- H interstitial defect in amorphous InGaZnO4, cooling rate = 270 K/ps, average over sites: HISS + transition-state theory with r2SCAN prefactors (remark: a learned potential made the glass; not checked against measurements; in r2SCAN it would probably ionise first at some sites) log10 of the lowest-barrier hop's rate per second (charge -1, H moves among the metals, at 100 °C) 1.3, log10 of the lowest-barrier hop's rate per second (charge -1, H moves among the metals, at 250 °C) 4.7, log10 of the lowest-barrier hop's rate per second (charge -1, H moves among the metals, at 400 °C) 6.6